Calculated properties

Task: estimate the rev-vdW-DF2 result for N(CH3)2 loss from surface-bound Hf(N(CH3)2), with both fragments remaining adsorbed, on Hf/N-terminated HfN(100) (remark: the program warned about an electronic state).
Answer: Hf-N bond length in the transition state (breaking bond) 3.25 Å, magnitude of the imaginary vibrational wavenumber at the saddle point, slab kept rigid 98 1/cm, net adsorbate charge at the transition state from Bader analysis -0.37 e and ΔE_ZPE‡ for the forward reaction -0.04 eV